Simulation summary

Formula	Space group	Case	Theory	Remark	Result	experimental value
Cd7ZnS8	Imm2	-	DFT (PBEsol)	-	calculated energy gap between occupied and unoccupied states 0.171 eV	-
La5Sn3O	#69	S(O) defect, substitution level 1/4	SOGGA	doubtful: it includes the strain energy of another functional's geometry	energy of substitution 3.0 eV	-
Ag2Cu2In	R-3m	-	PET-OMat-S (machine-learned potential)	-	ΔHf 0.2 eV/atom	-
lithium niobate-type MgTiO3	-	-	DD-r2SCANH	-	calculated energy gap 5.7 eV	MgTiO3 (R-3): band gap = 3.7 eV (298 K)